Computed values

According to r2SCAN+rVV10, H2O on the Co(0001) surface covered by one monolayer of H occupying fcc threefold hollows (intact molecule, surface coverage 1.19 nm^-2) has a Bader net charge on the adsorbed molecule or its fragments of 0.00 e, a work function change upon adsorption of 0.06 eV and an unsigned net spin moment of the adsorbate by Hirshfeld population analysis of 0.00 Bohr magnetons.
At the RPBE//rev-vdW-DF2 level, H adatom on the Mo(110) surface with an initial C6H6 areal density of 1.7 nm⁻² (1.75 nm² surface supercell) (remark: the same calculation in rev-vdW-DF2 missed its lab check on clean surfaces) shows a formation energy referenced to gas-phase H2 of -0.50 eV.
At the r²SCAN level, an O atom (bonded to 1 In and 2 Ga; 3.35 Å from the defect) at an O vacancy (charge 0; the missing O was bonded to 2 In, 1 Ga and 1 Zn; nearest metals Zn at 1.8 Å, Ga at 1.9 Å, In at 2.6 Å, In at 2.6 Å and Ga at 3.3 Å) in low-density amorphous structure of InGaZnO4 at 4.75 grams per cubic centimetre (remark: such values missed their lab check; a learned potential made the glass) shows a C_Q(¹⁷O) of 3.27 MHz and a η_Q of 0.52.
At the PBEsol on r2SCAN geometries level, Na diffusion by exchange with a vacancy in tungsten silicide (#139) (substitutional on the Si site, paired with V_Si) (remark: the same calculation in r2SCAN missed its lab check; may not be converged with the cell's size) shows an activation energy of diffusion at a fixed vacancy concentration of 0.96 eV.